SCAN run on hexagonal WSi2, uniaxially strained by +2% along [0001] finished: median optical excitation energy = 3.614 eV, E(ε) − E(0) = 5.611 meV per atom, applied uniaxial stress (σ > 0 for tension) = 6.530 GPa
HSE06+BSE run on orthorhombic SnGe3Se3Te (No. 38), biaxially strained by +1% in the (100) plane finished: median optical excitation energy = 1.795 eV
HSE06 hybrid DFT run on Sr2AlTaO6 (P4/mmm), P4/mmm order with 67% unlike pairs finished: median optical excitation energy = 11.13 eV, relative energy E_rel (reference: Fm-3m ordering) = 49.44 meV per atom
rev-vdW-DF2 run on monoclinic SeOCl2 (No. 11), external pressure of 0.5 GPa finished: median optical excitation energy = 4.691 eV
DFT (PBEsol) run on post-perovskite MgGeO3 (Cmcm), -1% biaxial strain in the (100) plane finished: median optical excitation energy = 10.39 eV, E(ε) − E(0) = 2.905 meV per atom, mean biaxial stress (tension positive) = -4.772 GPa
DFT-LDA run on tetragonal Li2TlAsS4 (No. 121) finished: median optical excitation energy = 4.457 eV
r2SCAN meta-GGA run on tetragonal Na2HF (No. 123) finished: median optical excitation energy = 8.412 eV
DFT (PBEsol) run on Sn3Ge5Te8 (Cm) finished: median optical excitation energy = 1.343 eV